Computed values

compound & system & theory & remark & calculated change in the band gap on doping (between the host-like band edges) [eV] \\
\hline
Fd-3m Si_(1−x)Sn_x with x = 0.781% (3.9×10²⁰ substitutional Sn atoms per cm³) & regularly spaced neutral dopants, constrained to the pristine r2SCAN cell, no SO coupling & DFT-r2SCAN & the same calculation in HSE06 missed its lab check & -0.021 \\
Al-substituted 3C-SiC (F-43m) at a doping level of 1.8×10²¹ atoms/cm³ (3.7% of Si lattice positions) & regularly spaced neutral dopants, constrained to the pristine r2SCAN cell, no SO coupling & HSE06 on r2SCAN geometries & this method missed its lab check & -0.113 \\
R3m phase of InGaZnO4 with tin impurities occupying 4% of the indium lattice sites (4.9×10²⁰ per cm³) & layered Ga/Zn ordering, periodically repeated neutral impurities, r2SCAN lattice of the pure host crystal, spin-orbit coupling not included & TASK on r2SCAN geometries & the same calculation in HSE06 missed its lab check & -0.076 \\
hexagonal ZnO (P63mc) with Be substituting for 6.25% of the Zn atoms (2.6×10²¹ cm⁻³) & regularly spaced neutral dopants, constrained to the pristine r2SCAN cell, no SO coupling & HSE06 on r2SCAN geometries & this method missed its lab check & 0.089 \\
4H-SiC:Ge (P63mc, 1.56% of Si sites, [Ge] = 7.6×10²⁰ cm⁻³) & periodic supercell, dopant charge state q = 0, h site next to 4 C, undoped r2SCAN cell parameters, site point group 3m, SOC not included & HSE06 on r2SCAN geometries & this method missed its lab check; another form is close in energy, and other methods may prefer it & 0.006 \\
Fd-3m Si_(1−x)As_x with x = 1.85% (9.2×10²⁰ substitutional As atoms per cm³) & regularly spaced neutral dopants, constrained to the pristine r2SCAN cell, no SO coupling & DFT-r2SCAN & the same calculation in HSE06 missed its lab check & -0.008 \\
R3m phase of InGaZnO4 with fluorine impurities occupying 1.56% of the oxygen lattice sites (7.7×10²⁰ per cm³) & crystal with Ga and Zn in separate layers, periodic array of neutral dopants, site beside 1 Ga and 3 Zn, at the undoped r2SCAN lattice, site symmetry 3m, no spin-orbit coupling & DFT-r2SCAN & the same calculation in HSE06 missed its lab check; another form is close in energy, and other methods may prefer it & 0.005 \\
Fd-3m Ge_(1−x)C_x with x = 1.56% (6.8×10²⁰ substitutional C atoms per cm³) & periodic charge-neutral doping, pristine r2SCAN lattice constants, SOC not included, using the L-valley conduction band edge & DFT-r2SCAN & the same calculation in HSE06 missed its lab check; other states lie between the host-like edges; the band edge that is followed isn't the host's outermost in this method; the doped cell is a semimetal & -0.069 \\
La-doped β-Ga2O3 (C2/m, 4.17% of Ga sites substituted, 1.6×10²¹ cm⁻³) & charge-neutral periodic doping, site bonded to 6 oxygen atoms, cell fixed to the undoped r2SCAN lattice, dopant site symmetry m, no spin-orbit interaction & TASK on r2SCAN geometries & the same calculation in HSE06 missed its lab check; other states lie between the host-like edges & 0.163 \\
β-Ga2O3 (C2/m) containing Cl_O defects at 9.5×10²⁰ cm⁻³ (1.67% of all O sites) & periodic array of neutral dopants, site beside 3 Ga (1 of them tetrahedral), at the undoped r2SCAN lattice, no spin-orbit coupling & DFT-r2SCAN & the same calculation in HSE06 missed its lab check & 0.002 \\
R3m InGaZnO4 with 11.1% of the Ga atoms replaced by Zr (1.4×10²¹ cm⁻³) & layered Ga/Zn ordering, periodically repeated neutral impurities, r2SCAN lattice of the pure host crystal, spin-orbit coupling not included & TASK on r2SCAN geometries & the same calculation in HSE06 missed its lab check & 0.086 \\
P-4m2 Si3Ge with 2.5×10²⁰ B atoms/cm³ occupying 2.08% of the Ge positions & ordered alloy, neutral dopants in a periodic supercell, undoped r2SCAN lattice parameters, without SOC & TASK on r2SCAN geometries & the same calculation in HSE06 missed its lab check & -0.002 \\
substitutionally doped 2H-WSe2 (P63/mmc, P on Se, site fraction 6.25%, N_P = 2.0×10²¹ cm⁻³) & layered bulk, neutral dopants in a periodic supercell, undoped r2SCAN+rVV10 lattice parameters, without SOC & TASK on r2SCAN+rVV10 geometries & the same calculation in HSE06 missed its lab check & -0.312 \\
SiGe (F-43m) at a substitutional B doping level of 7.3×10²⁰ cm⁻³ (Ge-site dopant fraction x = 3.12%) & ordered alloy, neutral dopants in a periodic supercell, undoped r2SCAN lattice parameters, without SOC & LAK on r2SCAN geometries & the same calculation in HSE06 missed its lab check & -0.019 \\
4H-SiC:N (P63mc, [N] = 1.0×10²¹ cm⁻³, 2.08% of C sites) & uncharged dopants in a regular array, each on a quasi-cubic site next to 4 silicon atoms, r2SCAN lattice as before doping, 3m symmetry at the dopant, SOC ignored & DFT-r2SCAN & the same calculation in HSE06 missed its lab check; another form is close in energy, and other methods may prefer it & -0.042 \\
Mo-doped β-Ga2O3 (C2/m, 4.17% of Ga sites substituted, 1.6×10²¹ cm⁻³) & periodic supercell, dopant charge state q = 0, site next to 6 O, undoped r2SCAN cell parameters, SOC not included & DFT-r2SCAN & not checked against measurements; other states lie between the host-like edges & 0.163 \\